DFT results

* WSeS (P-6m2), Sb substituting for S (site 1 of 2), 1 in 12: DFT (r2SCAN) (remark: doubtful: it includes the strain energy of another functional's geometry) substitutional energy 2.81 eV
* HfZrTi2O8 (P2), Ta_Ti defect (site 2 of 2), 1 in every 4 substituted: DFT-PBEsol substitutional energy 1.37 eV
* wurtzite BN, Al_B defect, 1 in every 24 substituted: MACE-MPA-0 (machine-learned potential) substitutional energy 2.57 eV
* YAgF4 (R-3m), Ca substituting for Y, 1 in 4: DFT-PBE substitutional energy 3.11 eV
* TaWMoP3 (P3m1), C_P defect (next to 3 Ta and 3 W), 1 in every 12 substituted: DFT-PBEsol (remark: doubtful: it includes the strain energy of another functional's geometry) substitutional energy 1.85 eV
* InGaS3 (R32), Cd_In defect, 1 in every 6 substituted: DFT-PBEsol substitutional energy 1.28 eV
* NbMoSe2Te2 (P-6m2), Sb_Nb defect, 1 in every 4 substituted: rVV10 substitutional energy 3.00 eV
* MnSe (R-3m), Te_Se defect, 1 in every 14 substituted: MACE-MPA-0 (machine-learned potential) substitutional energy 0.67 eV
* As2Te3 (C2/m), I substituting for Te (site 2 of 3), 1 in 18: PBE+D3(BJ) (remark: doubtful) substitutional energy -0.29 eV
* HfTi3O8 (P2), Nb substituting for Ti (site 2 of 3), 1 in 6: DFT-PBEsol substitutional energy 1.56 eV
* HfNi3 (P63/mmc), Ta_Hf defect, 1 in every 6 substituted: DFT-PBE substitutional energy 0.68 eV
* ScSi2TaO8 (I-4m2), Ge substituting for Si (site 1 of 2), 1 in 6: DFT (r2SCAN) substitutional energy 4.01 eV
* W3GeSi5 (Fmm2), Zr_W defect (next to 1 Ge and 9 Si), 1 in every 9 substituted: PET-OMat-S (machine-learned potential) substitutional energy -0.04 eV
* Sb2SSeI2 (P21/m), Pb_Sb defect (3-fold site), 1 in every 8 substituted: PBE+D3(BJ) substitutional energy 0.18 eV
* Cd4SeTe3 (Pm), Al_Cd defect (site 2 of 4), 1 in every 16 substituted: PBEsol+D3(BJ) (remark: doubtful: it includes the strain energy of another functional's geometry) substitutional energy 0.41 eV
* Ti3NbAl2C2 (P3m1), N substituting for C (next to 3 Nb and 3 Ti), 1 in 8: r2SCAN+SOC (remark: doubtful: it includes the strain energy of another functional's geometry) substitutional energy -1.60 eV